DFT results

a hydrogen-like model (on r2SCAN+rVV10's band mass) predicts that sulfur incorporated on the arsenic sublattice in trigonal Bi4As2Se3 (P-3m1) (remark: a hydrogen-like estimate) has a HSE06 donor charge transition level below the conduction band minimum of 0.00 eV and a HSE06 trap depth of the deepest defect level, relative to the nearest band edge of 0.00 eV.
the study of a defect in HSE06 (with r2SCAN+rVV10's lattice and size correction) gives a nickel interstitial defect in orthorhombic Sc2TeS2 (Immm) a HSE06 donor charge transition level below the conduction band minimum of 0.23 eV.
the study of a defect in HSE06 (with r2SCAN's lattice and size correction) predicts that thallium incorporated on the zinc sublattice in monoclinic MgZn2Se3 (Cc) has a HSE06 donor charge transition level below the conduction band minimum of 0.80 eV, an acceptor transition level of the defect above the valence band maximum (HSE06) of 2.32 eV and a HSE06 trap depth of the deepest defect level, relative to the nearest band edge of 0.80 eV.
a hydrogen-like model (on r2SCAN+rVV10's band mass) gives iodine incorporated on the tellurium sublattice in monoclinic Bi3AsTe3 (P21/m) (remark: a hydrogen-like estimate) a HSE06 donor charge transition level below the conduction band minimum of 0.00 eV and a HSE06 trap depth of the deepest defect level, relative to the nearest band edge of 0.00 eV.
a hydrogen-like model (on r2SCAN's band mass) gives sulfur incorporated on the phosphorus sublattice in monoclinic BeSiAsP (Cc) (remark: a hydrogen-like estimate) a HSE06 donor charge transition level below the conduction band minimum of 0.04 eV and a HSE06 trap depth of the deepest defect level, relative to the nearest band edge of 0.04 eV.
the study of a defect in HSE06 (with r2SCAN's lattice and size correction) gives chromium incorporated on the zirconium sublattice in ferroelectric orthorhombic zirconium oxide a HSE06 donor charge transition level below the conduction band minimum of 4.38 eV, an acceptor transition level of the defect above the valence band maximum (HSE06) of 1.69 eV and a HSE06 trap depth of the deepest defect level, relative to the nearest band edge of 1.69 eV.
the study of a defect in HSE06 (with r2SCAN's lattice and size correction) gives a vacancy on the barium sublattice in tetragonal ordered Ba0.5Sr0.5TiO3 (I4mm) a HSE06 donor charge transition level below the conduction band minimum of 2.73 eV, an acceptor transition level of the defect above the valence band maximum (HSE06) of 0.65 eV and a HSE06 trap depth of the deepest defect level, relative to the nearest band edge of 0.65 eV.
the study of a defect in HSE06 (with r2SCAN's lattice and size correction) predicts that interstitial Mo in Ca3MoO6 (R-3) has a HSE06 donor charge transition level below the conduction band minimum of 0.50 eV and a HSE06 trap depth of the deepest defect level, relative to the nearest band edge of 1.89 eV.
the study of a defect in HSE06 (with r2SCAN+rVV10's lattice and size correction) gives a vacancy on the mercury sublattice in orthorhombic Hg2CdTeSe2 (Cmc21) a HSE06 donor charge transition level below the conduction band minimum of 0.25 eV, an acceptor transition level of the defect above the valence band maximum (HSE06) of 0.46 eV and a HSE06 trap depth of the deepest defect level, relative to the nearest band edge of 0.20 eV.
the study of a defect in HSE06 (with r2SCAN's lattice and size correction) predicts that Mn on Zn's site in wurtzite ZnO (P63mc) has a HSE06 donor charge transition level below the conduction band minimum of 1.49 eV and a HSE06 trap depth of the deepest defect level, relative to the nearest band edge of 1.03 eV.
the study of a defect in HSE06 (with r2SCAN+rVV10's lattice and size correction) predicts that vanadium incorporated on the magnesium sublattice in tetragonal MgBeTe2 (I-42d) has a HSE06 donor charge transition level below the conduction band minimum of 2.24 eV, an acceptor transition level of the defect above the valence band maximum (HSE06) of 2.50 eV and a HSE06 trap depth of the deepest defect level, relative to the nearest band edge of 0.61 eV.
the study of a defect in HSE06 (in r2SCAN's lattice) gives technetium incorporated on the lutetium sublattice in cubic Lu3Ga5O12 (lutetium gallium garnet) (Ia-3d) a HSE06 donor charge transition level below the conduction band minimum of 2.32 eV and a HSE06 trap depth of the deepest defect level, relative to the nearest band edge of 2.32 eV.
a hydrogen-like model (on r2SCAN's band mass) gives hafnium incorporated on the lanthanum sublattice in orthorhombic LaScSe3 (Pnma) (remark: a hydrogen-like estimate) a HSE06 donor charge transition level below the conduction band minimum of 0.01 eV and a HSE06 trap depth of the deepest defect level, relative to the nearest band edge of 0.01 eV.
the study of a defect in HSE06 (with r2SCAN's lattice and size correction) predicts that tin incorporated on the bismuth sublattice in orthorhombic Bi2MoO6 (Aea2) has a HSE06 donor charge transition level below the conduction band minimum of 1.04 eV, an acceptor transition level of the defect above the valence band maximum (HSE06) of 2.36 eV and a HSE06 trap depth of the deepest defect level, relative to the nearest band edge of 1.04 eV.
the study of a defect in HSE06 (with r2SCAN+rVV10's lattice and size correction) predicts that antimony incorporated on the cadmium sublattice in monoclinic Cd3Te2Se (Cc) has a HSE06 donor charge transition level below the conduction band minimum of 0.06 eV and a HSE06 trap depth of the deepest defect level, relative to the nearest band edge of 0.06 eV.
the study of a defect in HSE06 (with r2SCAN's lattice and size correction) gives tellurium incorporated on the germanium sublattice in tetragonal Ga2GeS (I-42d) a HSE06 donor charge transition level below the conduction band minimum of 0.22 eV and a HSE06 trap depth of the deepest defect level, relative to the nearest band edge of 0.22 eV.